Q: What does transition-state theory on HSE06-D3(BJ)//r²SCAN+rVV10 give for the reaction O-H* + Hf(NMe2)4 → O-Hf(NMe2)3* + HNMe2 (Hf(NMe2)4 = tetrakis(dimethylamido)hafnium) at a full inhibitor layer of acetic acid (bound by AcOH + OH* → C2H3O2* + H2O; 0.7 per nm²) on methylated amorphous SiO2 (a model of SiOCH), with 2.8 Si-CH3 and 1.4 OH per nm² (1.45 nm² cell, gas at 10 Pa) (remark: not checked against measurements; from a constrained structure, not a true saddle; one patch of a glass that a learned potential made; the slab may have a lower form; the top may be a constrained point on the way into the layer; with estimated vibrations)?
A: The base-10 logarithm of the per-site net rate in s⁻¹ at 150 °C, assuming no competing reactions is -2.0, the base-10 logarithm of the per-site net rate in s⁻¹ at 250 °C, assuming no competing reactions is -2.7 and the base-10 logarithm of the per-site net rate in s⁻¹ at 350 °C, assuming no competing reactions is -3.1.

Q: What does transition-state theory on HSE06-D3(BJ)//r²SCAN+rVV10 give for the reaction Mo(cht)(CO)3 → Mo(cht)(CO)2* + CO (Mo(cht)(CO)3 = tricarbonyl(cycloheptatriene)molybdenum) at a full inhibitor layer of aniline (bound by aniline + OH* → C6H6N* + H2O; 4.5 per nm²), less one molecule per cell, on non-crystalline Al2O3 with 7.2 surface OH groups per square nanometer (1.11 nm² surface unit cell, gas-phase pressure of 10 Pa) (remark: not checked against measurements; from a constrained structure, not a true saddle; one patch of a glass that a learned potential made; the final products' energy is unknown; the slab has a lower form; with estimated vibrations)?
A: The base-10 logarithm of the per-site net rate in s⁻¹ at 150 °C, assuming no competing reactions is -52.0, the base-10 logarithm of the per-site net rate in s⁻¹ at 250 °C, assuming no competing reactions is -42.5 and the base-10 logarithm of the per-site net rate in s⁻¹ at 350 °C, assuming no competing reactions is -36.0.

Task: estimate the transition-state theory on rev-vdW-DF2//r²SCAN+rVV10 result for the reaction AlMe2(OiPr) → AlMe(OiPr)* + Me* (AlMe2(OiPr) = isopropoxodimethylaluminium) at a full inhibitor layer of (dimethylamino)trimethylsilane (bound by SiMe3(NMe2) → SiC5H14N* + ½ H2; 1.9 per nm²) on bare ruthenium(0001) (1.57 nm² surface unit cell, gas-phase pressure of 10 Pa) (remark: not checked against measurements; from a constrained structure, not a true saddle; the inhibitors move aside, over an unknown barrier; the product can fall back, so it assumes a further step that takes 1 s; the top may be a constrained point on the way into the layer; with estimated vibrations).
Answer: base-10 logarithm of the per-site net rate in s⁻¹ at 150 °C, assuming no competing reactions -6.5, base-10 logarithm of the per-site net rate in s⁻¹ at 250 °C, assuming no competing reactions -5.8 and base-10 logarithm of the per-site net rate in s⁻¹ at 350 °C, assuming no competing reactions -6.7

Task: estimate the transition-state theory on ωB97M-V//r²SCAN+rVV10 result for the reaction C6H6N* + H2 → aniline + H* at a full inhibitor layer of aniline (bound by aniline + OH* → C6H6N* + H2O; 4.2 per nm²) on non-crystalline HfO2 with 6.7 surface OH groups per square nanometer (1.19 nm² surface unit cell, gas-phase pressure of 10 Pa) (remark: r2SCAN+rVV10 missed its lab check on layers' densities and losses; a lower path may exist; one patch of a glass that a learned potential made; the loss may only thin the layer).
Answer: base-10 logarithm of the per-site net rate in s⁻¹ at 150 °C, assuming no competing reactions -11.2, base-10 logarithm of the per-site net rate in s⁻¹ at 250 °C, assuming no competing reactions -8.1, base-10 logarithm of the per-site net rate in s⁻¹ at 350 °C, assuming no competing reactions -6.3 and base-10 logarithm of the per-site net rate in s⁻¹ at 450 °C, assuming no competing reactions -5.1

Q: What does transition-state theory on rev-vdW-DF2//r²SCAN+rVV10 give for the reaction Mo(C6H6)2 → C12H11Mo* + H* (by C-H scission) at a full inhibitor layer of bis(dimethylamino)dimethylsilane (bound by SiMe2(NMe2)2 → SiC4H12N* + C2H6N*; 1.3 per nm²), less one molecule per cell, on bare W(110) (1.48 nm² cell, gas at 10 Pa) (remark: not checked against measurements; a structure isn't fully relaxed; assumes that the H is carried off; with estimated vibrations)?
A: The base-10 logarithm of the per-site net rate in s⁻¹ at 150 °C, assuming no competing reactions is 4.2, the base-10 logarithm of the per-site net rate in s⁻¹ at 250 °C, assuming no competing reactions is 4.2 and the base-10 logarithm of the per-site net rate in s⁻¹ at 350 °C, assuming no competing reactions is 4.1.

Q: What does transition-state theory on optB88-vdW//r²SCAN+rVV10 give for the reaction [C7H5O2]* + Ru(tmm)(CO)3 → [C7H5O2]Ru(tmm)(CO)2* + CO (Ru(tmm)(CO)3 = tricarbonyl(trimethylenemethane)ruthenium) at a full inhibitor layer of benzoic acid (bound by PhCOOH + NH2* → C7H5O2* + NH3; 4.3 per nm²) on non-crystalline Si3N4 with 4.3 surface NH2 and 4.3 surface NH per square nanometer (1.16 nm² surface unit cell, gas-phase pressure of 10 Pa) (remark: not checked against measurements; from a constrained structure, not a true saddle; its edge-sharing tetrahedra may be unusually reactive; one patch of a glass that a learned potential made; the final products' energy is unknown; the slab has a lower form; with estimated vibrations)?
A: The base-10 logarithm of the per-site net rate in s⁻¹ at 150 °C, assuming no competing reactions is -58.6, the base-10 logarithm of the per-site net rate in s⁻¹ at 250 °C, assuming no competing reactions is -47.5 and the base-10 logarithm of the per-site net rate in s⁻¹ at 350 °C, assuming no competing reactions is -39.9.

Q: What does transition-state theory on r²SCAN+rVV10 give for the reaction HfCp(NMe2)3 → C11H22HfN3* + H* (by C-H scission; HfCp(NMe2)3 = (cyclopentadienyl)tris(dimethylamido)hafnium) on bare copper(111) (0.88 nm² surface unit cell, gas-phase pressure of 10 Pa) (remark: this method missed its lab check on sticking probabilities; assumes that the H is carried off; crowded by its periodic images)?
A: The base-10 logarithm of the per-site net rate in s⁻¹ at 150 °C, assuming no competing reactions is 4.1, the base-10 logarithm of the per-site net rate in s⁻¹ at 250 °C, assuming no competing reactions is 3.9, the base-10 logarithm of the per-site net rate in s⁻¹ at 350 °C, assuming no competing reactions is 3.3 and the base-10 logarithm of the per-site net rate in s⁻¹ at 450 °C, assuming no competing reactions is 2.6.

Q: What does transition-state theory on r²SCAN+rVV10 give for the reaction Hf(OtBu)4 → C16H35HfO4* + H* (by C-H scission; Hf(OtBu)4 = tetrakis(tert-butoxo)hafnium) on bare Mo(110) (1.54 nm² cell, gas at 10 Pa) (remark: this method missed its lab check on sticking probabilities; with estimated vibrations)?
A: The base-10 logarithm of the per-site net rate in s⁻¹ at 150 °C, assuming no competing reactions is 3.6, the base-10 logarithm of the per-site net rate in s⁻¹ at 250 °C, assuming no competing reactions is 4.0, the base-10 logarithm of the per-site net rate in s⁻¹ at 350 °C, assuming no competing reactions is 4.0 and the base-10 logarithm of the per-site net rate in s⁻¹ at 450 °C, assuming no competing reactions is 4.0.

Task: estimate the transition-state theory on r²SCAN+rVV10 result for the reaction AcOH → OAc* + H* (by O-H scission, with further changes of bonds; AcOH = acetic acid) on bare C54-TiSi2(001) slab (1.57 nm² surface unit cell, gas-phase pressure of 10 Pa) (remark: this method missed its lab check on sticking probabilities; assumes that the H is carried off; includes a rearrangement of the surface; other bonds change too; the slab has a lower form).
Answer: base-10 logarithm of the per-site net rate in s⁻¹ at 150 °C, assuming no competing reactions 4.2, base-10 logarithm of the per-site net rate in s⁻¹ at 250 °C, assuming no competing reactions 4.5, base-10 logarithm of the per-site net rate in s⁻¹ at 350 °C, assuming no competing reactions 4.4 and base-10 logarithm of the per-site net rate in s⁻¹ at 450 °C, assuming no competing reactions 4.4